crystal; space group; theory; remark; electron effective mass [m_e]
GeLiRhZr; F-43m, no. 216; HSE06; doubtful; 1.00
CdPb5Se3Te3; P3m1, no. 156; TASK; -; 0.21
CuScTe2; R3m; r2SCAN; -; 1.84
AlIn2N5Y2; R-3m, no. 166; LDA; -; 0.36